{"formula": "Fe7Ni3", "sg": "C2/m", "xc": "r2SCAN, for the best-conducting or the mean polarisation", "Epl of the lowest plasmon mode (best-conducting or average polarization) [eV]": 7.01}
{"formula": "Nb3Zn3N", "sg": "Fd-3m", "xc": "r2SCAN, for the best-conducting or the mean polarisation", "remark": "above a zero of ε1 at 0.65 eV that is too damped to count", "Epl of the lowest plasmon mode (best-conducting or average polarization) [eV]": 16.40}
{"formula": "Hf6C5", "sg": "C2/m", "xc": "r2SCAN+rVV10, for the best-conducting or the mean polarisation", "remark": "above a zero of ε1 at 0.96 eV that is too damped to count", "Epl of the lowest plasmon mode (best-conducting or average polarization) [eV]": 21.06}
{"formula": "TiCu3", "sg": "Pmmn", "xc": "r2SCAN, for the best-conducting or the mean polarisation", "remark": "above a zero of ε1 at 2.24 eV that is too damped to count", "Epl of the lowest plasmon mode (best-conducting or average polarization) [eV]": 6.40}
{"formula": "La2Te", "sg": "I4/mmm", "case": "wavelength: 633, thickness: 10", "xc": "PBEsol, for the best-conducting or the mean polarisation", "remark": "above a zero of ε1 at 2.70 eV that is too damped to count", "Epl of the lowest plasmon mode (best-conducting or average polarization) [eV]": 11.45}
{"formula": "LaGaBi2", "sg": "P6/mmm", "xc": "r2SCAN, for the best-conducting or the mean polarisation", "Epl of the lowest plasmon mode (best-conducting or average polarization) [eV]": 13.91}
{"formula": "ZrNb2C3", "sg": "P-3m1", "xc": "r2SCAN, for the best-conducting or the mean polarisation", "remark": "above a zero of ε1 at 1.97 eV that is too damped to count", "Epl of the lowest plasmon mode (best-conducting or average polarization) [eV]": 17.65}
{"formula": "CrB-type SrSi", "sg": "Cmcm", "xc": "r2SCAN, for the best-conducting or the mean polarisation", "remark": "above a zero of ε1 at 0.70 eV that is too damped to count", "Epl of the lowest plasmon mode (best-conducting or average polarization) [eV]": 12.08}
{"formula": "BaIn2Al2", "sg": "I4/mmm", "xc": "r2SCAN, for the best-conducting or the mean polarisation", "remark": "above a zero of ε1 at 1.34 eV that is too damped to count", "Epl of the lowest plasmon mode (best-conducting or average polarization) [eV]": 11.09}
{"formula": "HfTa3Si2", "sg": "Fmm2", "xc": "r2SCAN, for the best-conducting or the mean polarisation", "remark": "above a zero of ε1 at 1.45 eV that is too damped to count", "Epl of the lowest plasmon mode (best-conducting or average polarization) [eV]": 20.95}
{"formula": "Zr4SiC3", "sg": "Cmcm", "xc": "r2SCAN, for the best-conducting or the mean polarisation", "remark": "above a zero of ε1 at 0.75 eV that is too damped to count", "Epl of the lowest plasmon mode (best-conducting or average polarization) [eV]": 19.40}
{"formula": "ScRu2B3", "sg": "Cmcm", "xc": "r2SCAN, for the best-conducting or the mean polarisation", "remark": "above a zero of ε1 at 0.46 eV that is too damped to count", "Epl of the lowest plasmon mode (best-conducting or average polarization) [eV]": 23.84}
{"formula": "Bi5S7", "sg": "C2/m", "xc": "r2SCAN, for the best-conducting or the mean polarisation", "Epl of the lowest plasmon mode (best-conducting or average polarization) [eV]": 1.29}
{"formula": "Sc11Se12", "sg": "Cmmm", "xc": "r2SCAN, for the best-conducting or the mean polarisation", "Epl of the lowest plasmon mode (best-conducting or average polarization) [eV]": 2.14}
{"formula": "Hf3AlC4", "sg": "Pm-3m", "xc": "r2SCAN, for the best-conducting or the mean polarisation", "remark": "above a zero of ε1 at 2.11 eV that is too damped to count", "Epl of the lowest plasmon mode (best-conducting or average polarization) [eV]": 20.18}
{"formula": "Sr7Bi3O2", "sg": "I4/mmm", "xc": "r2SCAN, for the best-conducting or the mean polarisation", "remark": "above a zero of ε1 at 1.12 eV that is too damped to count", "Epl of the lowest plasmon mode (best-conducting or average polarization) [eV]": 8.57}
{"formula": "Ti2NbGe2", "sg": "P4/mbm", "xc": "r2SCAN, for the best-conducting or the mean polarisation", "remark": "above a zero of ε1 at 0.82 eV that is too damped to count", "Epl of the lowest plasmon mode (best-conducting or average polarization) [eV]": 19.18}
{"formula": "Sc4Pt3Ga", "sg": "Im-3m", "xc": "r2SCAN, for the best-conducting or the mean polarisation", "remark": "above a zero of ε1 at 2.36 eV that is too damped to count", "Epl of the lowest plasmon mode (best-conducting or average polarization) [eV]": 12.74}
{"formula": "Ti3Si", "sg": "P42/n", "case": "wavelength: 555, thickness: 10", "xc": "PBEsol, for the best-conducting or the mean polarisation", "remark": "above a zero of ε1 at 1.13 eV that is too damped to count", "Epl of the lowest plasmon mode (best-conducting or average polarization) [eV]": 17.27}
{"formula": "MnGa2", "sg": "P4/mmm", "xc": "r2SCAN, for the best-conducting or the mean polarisation", "remark": "above a zero of ε1 at 1.13 eV that is too damped to count", "Epl of the lowest plasmon mode (best-conducting or average polarization) [eV]": 15.12}
{"formula": "Sc2AgSi2", "sg": "P4/mbm", "xc": "r2SCAN+rVV10, for the best-conducting or the mean polarisation", "remark": "above a zero of ε1 at 1.10 eV that is too damped to count", "Epl of the lowest plasmon mode (best-conducting or average polarization) [eV]": 15.76}
{"formula": "HoMn2PN", "sg": "Cmcm", "xc": "r2SCAN, for the best-conducting or the mean polarisation", "remark": "above a zero of ε1 at 0.86 eV that is too damped to count", "Epl of the lowest plasmon mode (best-conducting or average polarization) [eV]": 18.11}
{"formula": "YNi2Ge2", "sg": "I4/mmm", "xc": "r2SCAN+rVV10, for the best-conducting or the mean polarisation", "remark": "above a zero of ε1 at 1.95 eV that is too damped to count", "Epl of the lowest plasmon mode (best-conducting or average polarization) [eV]": 16.25}
{"formula": "Ca3Pd4Ge4", "sg": "Immm", "xc": "r2SCAN, for the best-conducting or the mean polarisation", "remark": "above a zero of ε1 at 3.03 eV that is too damped to count", "Epl of the lowest plasmon mode (best-conducting or average polarization) [eV]": 14.05}
{"formula": "Sr2CuGa", "sg": "R3m", "xc": "r2SCAN, for the best-conducting or the mean polarisation", "remark": "above a zero of ε1 at 3.66 eV that is too damped to count", "Epl of the lowest plasmon mode (best-conducting or average polarization) [eV]": 10.06}
{"formula": "Zr3GaC4", "sg": "Pm-3m", "xc": "r2SCAN, for the best-conducting or the mean polarisation", "remark": "above a zero of ε1 at 1.78 eV that is too damped to count", "Epl of the lowest plasmon mode (best-conducting or average polarization) [eV]": 18.55}
{"formula": "ZrGe2", "sg": "Cmcm", "xc": "r2SCAN, for the best-conducting or the mean polarisation", "remark": "above a zero of ε1 at 0.66 eV that is too damped to count", "Epl of the lowest plasmon mode (best-conducting or average polarization) [eV]": 17.79}
{"formula": "Tm4NiAl", "sg": "F-43m", "case": "wavelength: 365, thickness: 10", "xc": "r2SCAN, for the best-conducting or the mean polarisation", "remark": "above a zero of ε1 at 1.60 eV that is too damped to count", "Epl of the lowest plasmon mode (best-conducting or average polarization) [eV]": 13.48}
{"formula": "MoRu3", "sg": "P-6m2", "xc": "r2SCAN, for the best-conducting or the mean polarisation", "remark": "above a zero of ε1 at 1.17 eV that is too damped to count", "Epl of the lowest plasmon mode (best-conducting or average polarization) [eV]": 10.95}
{"formula": "Zr5Sb3S", "sg": "P6_3/mcm", "xc": "r2SCAN, for the best-conducting or the mean polarisation", "remark": "above a zero of ε1 at 1.09 eV that is too damped to count", "Epl of the lowest plasmon mode (best-conducting or average polarization) [eV]": 17.92}
{"formula": "HfTiN", "sg": "Cmmm", "xc": "r2SCAN, for the best-conducting or the mean polarisation", "remark": "above a zero of ε1 at 1.61 eV that is too damped to count", "Epl of the lowest plasmon mode (best-conducting or average polarization) [eV]": 14.92}
{"formula": "TbZnSn2", "sg": "P4/nmm", "xc": "r2SCAN, for the best-conducting or the mean polarisation", "remark": "above a zero of ε1 at 1.53 eV that is too damped to count", "Epl of the lowest plasmon mode (best-conducting or average polarization) [eV]": 14.04}